Simulation summary

When tetrataenite (NiFe) ((100) in-plane biaxial strain of +3%) is calculated with EAM (force field), the lowest zone-center optical phonon frequency (negative if imaginary) is 171.0 1/cm.
When B5N3Sb2 in R3m is calculated with SCAN, the calculated band-gap energy is 0.00 eV.
When alpha-CsSO2F in Pnma (-3% biaxial strain in the (001) plane) is calculated with PET-OMat-S (machine-learned potential), the cell volume per atom is 23.2 Å3/atom.
We ran PET-OMat-S (machine-learned potential) on trigonal InScNP in #156 and found that its cell volume per atom is 19.8 Å3/atom.